{"compound": "PbCl₂", "system": "two-dimensional (2D) nanosheet", "method": "DFT-r2SCAN", "electron affinity (EA) [eV]": 4.12}